silicon diselenide (SiSe<sub>2</sub>) in I-42d by DD-PBE0 -> theoretical energy band gap 3.49 eV [observed: SiSe2 (phase not stated): band gap 2.4 eV]